1. Na5AsO4Te (space group P4/nmm): r2SCAN (remark: doubtful) hole mass (harmonic mean over directions) 1.889 m_e
2. SrSiAs2(1 1 0) surface (space group #122), 5.0 Å slab: PBEsol+D3(BJ) ionization potential 4.42 eV
3. Au3PdCu2Ca6 (space group #65): PBEsol calculated band gap 0.00 eV
4. Sn2Ge3SSe4 (space group #8), neutral V_{Ge} defect (site 3 of 3), 30-atom simulation cell, with respect to the elemental phases: PBEsol defect formation energy 0.47 eV